Within r²SCAN, the Mn_Cu defect in tetragonal NbMo4Pt2Cu (space group P-4m2, #115) (1 in 4) is found to have a lattice constant a of 4.953 Å, a unit-cell edge length c of 5.022 Å, a mean dopant–neighbour distance over the 14 closest atoms of 2.875 Å and a volumetric strain based on volume per atom of 0.245 %.
Within PBEsol, the Sb_Te defect (site 2 of 5) in monoclinic Pb5Cd2Se2Te5 (space group Cm, #8) (1 in 15) is found to have a lattice constant a of 7.617 Å, a cell length b of 4.379 Å, a unit-cell edge length c of 25.22 Å, a mean dopant–neighbour distance over the 6 closest atoms of 3.042 Å and a volumetric strain based on volume per atom of -0.455 %.
Within r²SCAN, N substituting for S in AuGaS2 (space group R-3m) (1 in 14) is found to have a lattice constant a of 3.563 Å, a unit-cell edge length c of 21.32 Å, a mean dopant–neighbour distance over the 4 closest atoms of 2.008 Å and a volumetric strain based on volume per atom of -3.115 %.
Within r²SCAN, KAg2 (space group P63/mmc) is found to have a lattice constant a of 5.802 Å and a unit-cell edge length c of 9.913 Å.
Within HSE06, the Na_Cu defect in cubic dicopper oxide (space group Pn-3m, #224) (1 in 16) is found to have a lattice constant a of 4.320 Å, a mean dopant–neighbour distance over the 2 closest atoms of 2.141 Å and a volumetric strain based on volume per atom of 2.514 %.
Within HSE06+D3, Hf3TiS8 (space group R-3m) is found to have a lattice constant a of 7.129 Å, a unit-cell edge length c of 18.30 Å, a calculated density of 5.195 g cm⁻³, an avg. NN distance rNN of 2.473 Å and an average layer-to-layer distance of 6.099 Å.
The Ga_Al defect in tetragonal TaCu2Al (space group P4mm, #99) (1 in 8) was studied in r²SCAN, where its lattice constant a equals 2.829 Å, its unit-cell edge length c equals 6.917 Å, its mean dopant–neighbour distance over the 13 closest atoms equals 2.762 Å and its volumetric strain based on volume per atom equals -0.035 %.
Within r2SCAN+rVV10, Co3NiO8 (space group R-3m) is found to have a lattice constant a of 5.558 Å and a unit-cell edge length c of 13.03 Å.
Within r²SCAN, P substituting for Se in Mg3CdSe4 (space group P-43m) (1 in 16) is found to have a lattice constant a of 5.986 Å, a mean dopant–neighbour distance over the 4 closest atoms of 2.515 Å and a volumetric strain based on volume per atom of -0.295 %.
Co substituting for Ni in Ni3ZnSi2 (space group P6/mmm) (1 in 18) was studied in r²SCAN, where its lattice constant a equals 4.913 Å, its unit-cell edge length c equals 3.687 Å, its mean dopant–neighbour distance over the 10 closest atoms equals 2.388 Å and its volumetric strain based on volume per atom equals -0.086 %.
Within r²SCAN, the Co_Cu defect in tetragonal CuAl7 (space group P4/mmm, #123) (1 in 4) is found to have a lattice constant a of 3.948 Å, a unit-cell edge length c of 7.758 Å, a mean dopant–neighbour distance over the 12 closest atoms of 2.693 Å and a volumetric strain based on volume per atom of -1.124 %.
Pb4Cd2Se5Te (space group P-3m1) was studied in r²SCAN, where its lattice constant a equals 4.297 Å and its unit-cell edge length c equals 21.06 Å.